Calculated properties

At the r²SCAN level, La32SbN31 (space group Pm-3m) shows a calculated energy gap of 0.07 eV.